DFT results

crystal & system & functional & remark & result \\
\hline
bare Rh(111) & O atom (in CO; bonded to C) of the adsorbed product of the step CoCp(CO)2 → Co(C5H5)(CO)* + CO*, coverage 1.01 per nm² & r2SCAN ΔSCF on r2SCAN+rVV10 geometries & not checked against measurements; the product may have lower forms & core-level O 1s binding-energy shift (relative to O bonded to C in gaseous CoCp(CO)2, after adding the adsorbate-free surface's work function) -3.48 eV; initial-state part of the O 1s shift (relative to O bonded to C in gaseous CoCp(CO)2, after adding the adsorbate-free surface's work function) -0.33 eV; final-state (screening) part of the O 1s shift (relative to O bonded to C in gaseous CoCp(CO)2, after adding the adsorbate-free surface's work function) -3.15 eV \\
O-covered Ir(111) (0.25 ML, fcc sites, 2×2) & O atom (bonded to H and O, and to Ir of the surface; donating an H bond to O) of intact adsorbed H2O2, θ = 0.98 nm⁻² & RPBE ΔSCF on r2SCAN+rVV10 geometries & not checked against measurements; at best metastable, as a reacted form is lower & shift in oxygen 1s binding energy from that of oxygen bonded to hydrogen and oxygen in H$_2$O$_2$ vapour, once the work function of the surface without the adsorbate is added -2.24 eV \\
In-Ga-Zn oxide (amorphous, 2:2:1 metal atomic ratio) & O atom (of a hydroxyl; neighbours Ga at 1.96 Å (which has 5 O), In at 2.37 Å (5 O), In at 2.40 Å (6 O); H at 0.976 Å; 0.98 Å from the defect) at interstitial H (charge +1; as a hydroxyl; nearest metals Ga at 2.4 Å, In at 2.6 Å, In at 2.7 Å, In at 3.0 Å and Ga at 3.3 Å) & LAK ΔSCF on r2SCAN geometries & a learned potential made the glass; includes a lasting rearrangement of the glass; without the cell's charged background, about 0.2 eV higher per unit of positive charge & ΔBE(O 1s) relative to the O mean in the defect-free film 1.94 eV \\
amorphous InGaZnO4 & O atom (of a hydroxyl; neighbours Ga at 1.86 Å (which has 5 O), In at 2.17 Å (6 O); H at 1.035 Å; 1.03 Å from the defect) at interstitial H (charge +1; as a hydroxyl; nearest metals Ga at 2.3 Å, Zn at 2.6 Å, In at 2.8 Å, In at 2.9 Å and In at 3.0 Å) & LAK ΔSCF on r2SCAN geometries & a learned potential made the glass; includes a lasting rearrangement of the glass; without the cell's charged background, about 0.2 eV higher per unit of positive charge & ΔBE(O 1s) relative to the O mean in the defect-free film 0.70 eV \\
amorphous Al2O3 on amorphous InGa3Zn2O8 & O atom (bonded to 1 Al at 1.75 Å, 1 Ga at 1.85 Å and 1 Zn at 1.97 Å; 3.9 Å from the defect's centre; 0.2 Å into the amorphous InGa3Zn2O8 from the interface) at an O vacancy with added 2 H (charge +2; 0.9 Å into the amorphous InGa3Zn2O8 from the interface) in a stack & r2SCAN ΔSCF on HSE06 geometries & atoms' shifts narrowly missed their lab check; one small model of the interface; includes a wider rearrangement of the stack & O 1s BE shift (reference: mean peak position inside the amorphous InGa$_3$Zn$_2$O$_8$, defect absent) -0.15 eV \\
amorphous indium-gallium oxide (1:5 In:Ga) & O atom (of a hydroxyl; neighbours Ga at 1.88 Å (which has 4 O), In at 2.14 Å (6 O); H at 0.973 Å; 0.97 Å from the defect) at interstitial H (charge +1; as a hydroxyl; nearest metals Ga at 2.4 Å, Ga at 2.6 Å, In at 2.7 Å, Ga at 2.9 Å and Ga at 3.6 Å) & r2SCAN ΔSCF & a learned potential made the glass; without the cell's charged background, about 0.2 eV higher per unit of positive charge & ΔBE(O 1s) relative to the O mean in the defect-free film 1.59 eV \\
amorphous Al2O3 on amorphous In3GaZn2O8 & O atom (bonded to 1 Ga at 1.88 Å, 2 Zn at 1.95 to 2.05 Å and 1 In at 2.31 Å; 5.3 Å from the defect's centre; 6.9 Å into the amorphous In3GaZn2O8 from the interface) at an O vacancy with added 2 F (charge 0; 6.6 Å into the amorphous In3GaZn2O8 from the interface) in a stack & HSE06 ΔSCF & atoms' shifts narrowly missed their lab check; one small model of the interface; includes a wider rearrangement of the stack & O 1s BE shift (reference: mean peak position inside the amorphous In$_3$GaZn$_2$O$_8$, defect absent) 1.18 eV \\
baddeleyite-type HfO$_2$ & V$_\text{O}$–Sn$_\text{Hf}$ pair, charge 0, on the O site with 3 Hf at 2.04 to 2.14 Å, atom: O with 3 Hf at 2.14 to 2.24 Å and 1 Sn at 2.38 Å, 2.4 Å from the defect & PBEsol ΔSCF on r2SCAN geometries & such values missed their lab check & O 1s binding energy shift with respect to the corresponding site in the pristine bulk -0.45 eV; ΔE$_B$(O 1s) relative to the perfect-crystal O site average -0.21 eV \\
In-Ga-Zn oxide (amorphous, 3:1:2 metal atomic ratio) & O atom (neighbours In at 2.08 Å (which has 6 O), In at 2.14 Å (5 O), In at 2.15 Å (5 O), In at 2.63 Å (5 O); 2.65 Å from the defect) at an O vacancy (charge 0; the missing O was bonded to 3 In; nearest metals In at 1.8 Å, In at 1.8 Å, In at 2.1 Å, Ga at 3.6 Å and Zn at 3.7 Å) & r2SCAN ΔSCF & not checked against measurements; a learned potential made the glass & ΔBE(O 1s) relative to the O mean in the defect-free film -0.03 eV \\
SiO$_2$ on 4H-SiC(0001) and (000-1) & O atom (bonded to 1 C at 1.45 Å and 1 Si at 1.68 Å with an angle of 120°; 4.1 Å from the defect's centre; 0.5 Å into the amorphous SiO2 from the interface at the C face (000-1) of 4H-SiC) at an O vacancy (charge -1; spin moment 1 μB; 1.7 Å into the amorphous SiO2 from the interface at the C face (000-1) of 4H-SiC) in a stack & HSE06 ΔSCF & atoms' shifts narrowly missed their lab check; one small model of the interface; the mean of any spin-split line & O 1s BE shift (reference: mean peak position inside the amorphous SiO$_2$, defect absent) -0.85 eV \\
amorphous Al$_2$O$_3$ with an amorphous HfO$_2$ overlayer & O atom (bonded to 3 Hf at 2.03 to 2.19 Å; 4.9 Å from the defect's centre; 4.1 Å into the amorphous HfO2 from the interface) at an O vacancy (charge 0; 0.3 Å into the amorphous Al2O3 from the interface) in a stack & r2SCAN ΔSCF on HSE06 geometries & atoms' shifts narrowly missed their lab check; one small model of the interface & O 1s chemical shift relative to the same atom in the absence of the defect 0.01 eV \\
amorphous indium-zinc oxide (1:1 In:Zn) & O atom (neighbours Zn at 1.93 Å (which has 4 O), Zn at 1.97 Å (3 O), In at 2.21 Å (5 O), In at 2.49 Å (5 O); 2.77 Å from the defect) at an O vacancy holding one H (charge -1; as H on metal; the missing O was bonded to 2 In and 1 Zn; nearest metals In at 1.6 Å, In at 1.8 Å, Zn at 2.3 Å, In at 3.2 Å and In at 3.3 Å) & LAK ΔSCF on r2SCAN geometries & not checked against measurements; a learned potential made the glass; the structure isn't a minimum in HSE06; it may ionize in a larger cell; metals trap two of the electrons, and in HSE06 such forms are almost never as stable as charge +1; without the cell's charged background, about 0.2 eV higher per unit of positive charge & ΔBE(O 1s) relative to the O mean in the defect-free film 0.06 eV \\
amorphous indium-zinc oxide (1:5 In:Zn) & O atom (of a hydroxyl; neighbours Zn at 2.07 Å (which has 4 O), Zn at 2.08 Å (4 O), In at 2.30 Å (5 O); H at 0.973 Å; 0.97 Å from the defect) at an O vacancy holding two H (charge +2; as one H on metal and a hydroxyl; the missing O was bonded to 3 In; nearest metals In at 2.1 Å, In at 2.2 Å, In at 2.9 Å, Zn at 3.5 Å and In at 3.6 Å) & LAK ΔSCF on r2SCAN geometries & a learned potential made the glass; without the cell's charged background, about 0.2 eV higher per unit of positive charge & ΔBE(O 1s) relative to the O mean in the defect-free film 1.93 eV \\
α-quartz SiO$_2$ & H$_\text{i}$–C$_\text{Si}$ pair, charge +1, atom: O with 1 C at 1.29 Å and 1 Si at 1.70 Å, 1.3 Å from the defect & r2SCAN ΔSCF & such values missed their lab check & O 1s binding energy shift with respect to the pristine bulk 2.95 eV; initial-state O 1s binding-energy shift with respect to the pristine crystal 3.08 eV; screening contribution to the O 1s binding-energy shift with respect to the pristine crystal -0.13 eV \\
amorphous In-Ga-Zn oxide (In:Ga:Zn = 1:1:2) & O atom (neighbours Ga at 1.79 Å (which has 4 O), Zn at 1.86 Å (4 O), Zn at 1.95 Å (3 O); 2.41 Å from the defect) at an O vacancy holding two H (charge 0; as two H on metals; the missing O was bonded to 1 In, 1 Ga and 2 Zn; nearest metals In at 1.9 Å, Zn at 2.4 Å, Zn at 2.4 Å, Ga at 2.7 Å and Zn at 3.4 Å) & r2SCAN ΔSCF & not checked against measurements; a learned potential made the glass; includes a lasting rearrangement of the glass & ΔBE(O 1s) relative to the O mean in the defect-free film 0.25 eV \\
N-incorporated SiO$_2$ on Si(110) & O atom (bonded to 2 Si at 1.64 to 1.65 Å with an angle of 127°; 6.1 Å into the amorphous SiO2 from the interface) in a stack & r2SCAN ΔSCF on HSE06 geometries & atoms' shifts narrowly missed their lab check; one small model of the interface & ΔBE(O 1s) vs. the amorphous SiO$_2$ interior mean 0.03 eV \\
amorphous In-Ga-Zn oxide (In:Ga:Zn = 4:2:3) & O atom (neighbours Ga at 1.85 Å (which has 4 O), Ga at 1.86 Å (4 O), In at 2.19 Å (6 O)), defect-free, quenched sample 5 & LAK ΔSCF on r2SCAN geometries & not checked against measurements; a learned potential made the glass & ΔBE(O 1s) relative to the O mean in the defect-free film 0.11 eV \\
In-Ga-Zn oxide (amorphous, 5:1:3 metal atomic ratio) & O atom (neighbours Ga at 1.80 Å (which has 3 O), Zn at 1.91 Å (4 O), Zn at 1.96 Å (4 O); 2.73 Å from the defect) at an O vacancy holding one H (charge -1; as H on metal; the missing O was bonded to 2 In, 1 Ga and 1 Zn; nearest metals Ga at 2.0 Å, In at 2.2 Å, In at 2.2 Å, Zn at 2.3 Å and In at 3.4 Å) & r2SCAN ΔSCF & not checked against measurements; a learned potential made the glass; it may ionize in a larger cell; metals trap two of the electrons, and in HSE06 such forms are almost never as stable as charge +1; without the cell's charged background, about 0.2 eV higher per unit of positive charge & ΔBE(O 1s) relative to the O mean in the defect-free film -0.11 eV \\
amorphous indium-gallium oxide (2:1 In:Ga) & O atom (neighbours Ga at 1.86 Å (which has 4 O), Ga at 1.88 Å (4 O), In at 2.08 Å (5 O); 1.87 Å from the defect) at an O vacancy (charge +2; the missing O was bonded to 3 In and 1 Ga; nearest metals Ga at 2.1 Å, In at 2.4 Å, In at 2.6 Å, Ga at 3.2 Å and In at 3.3 Å) & r2SCAN ΔSCF & not checked against measurements; a learned potential made the glass; without the cell's charged background, about 0.2 eV higher per unit of positive charge & ΔBE(O 1s) relative to the O mean in the defect-free film 0.90 eV \\
In-Ga-Zn oxide (amorphous, 1:4:1 metal atomic ratio) & O atom (neighbours Ga at 1.81 Å (which has 4 O), Ga at 1.84 Å (4 O), Ga at 2.01 Å (5 O); 2.26 Å from the defect) at an O vacancy holding one H (charge +1; as H on metal; the missing O was bonded to 3 Ga; nearest metals Ga at 1.8 Å, Ga at 2.0 Å, Ga at 2.1 Å, Ga at 2.8 Å and Ga at 3.4 Å) & r2SCAN ΔSCF & not checked against measurements; a learned potential made the glass; without the cell's charged background, about 0.2 eV higher per unit of positive charge & ΔBE(O 1s) relative to the O mean in the defect-free film 0.54 eV \\
hafnon (HfSiO$_4$) & H$_\text{i}$ center, charge -1, atom: O with 1 Si at 1.72 Å and 2 Hf at 2.12 to 2.25 Å, 3.3 Å from the defect & PBEsol ΔSCF on r2SCAN geometries & such values missed their lab check & O 1s binding energy shift with respect to the pristine bulk -0.90 eV \\
amorphous SiO$_2$ with an amorphous Al$_2$O$_3$ overlayer & O atom (bonded to 3 Al at 1.72 to 1.96 Å; 3.1 Å from the defect's centre; 5.2 Å into the amorphous Al2O3 from the interface) at an O vacancy (charge -2; 4.4 Å into the amorphous Al2O3 from the interface) in a stack & HSE06 ΔSCF & atoms' shifts narrowly missed their lab check; one small model of the interface; includes a wider rearrangement of the stack & O 1s BE shift (reference: mean peak position inside the amorphous Al$_2$O$_3$, defect absent) -1.10 eV \\
amorphous Al2O3 on amorphous InGaZnO4 & O atom (bonded to 1 H at 0.98 Å, 1 Al at 1.94 Å and 1 Ga at 1.94 Å; bonded to the added H; 0.9 Å into the amorphous InGaZnO4 from the interface) at a Ga vacancy with added 2 H (charge -1; 2.0 Å into the amorphous InGaZnO4 from the interface) in a stack & HSE06 ΔSCF & atoms' shifts narrowly missed their lab check; one small model of the interface; includes a wider rearrangement of the stack; a lower structure may be missing & O 1s chemical shift relative to the same atom in the absence of the defect 1.02 eV \\
amorphous In$_3$GaZn$_2$O$_8$ with an amorphous HfO$_2$ overlayer & O atom (bonded to 1 Ga at 1.90 Å, 1 Hf at 2.11 Å and 2 In at 2.22 to 2.29 Å; 2.4 Å from the defect's centre; 1.2 Å into the amorphous In3GaZn2O8 from the interface) at an O vacancy (charge 0; 1.6 Å into the amorphous In3GaZn2O8 from the interface) in a stack & HSE06 ΔSCF & atoms' shifts narrowly missed their lab check; one small model of the interface & O 1s BE shift (reference: mean peak position inside the amorphous In$_3$GaZn$_2$O$_8$, defect absent) 0.28 eV \\